First-principles data

Within r2SCAN, nickel subselenide (Ia-3d) is found to have an excess of the states just below the Fermi level over those just above of 31 % and a density of states on the side that has fewer of 0.57 per eV per atom.
KRu2Ge2 (I4/mmm) was studied in r2SCAN, where its excess of the states just below the Fermi level over those just above equals 54 % and its density of states on the side that has fewer equals 0.37 per eV per atom.
Within r2SCAN, SrRu2Ge2 (I4/mmm) is found to have an excess of the states just below the Fermi level over those just above of -21 % and a density of states on the side that has fewer of 0.32 per eV per atom.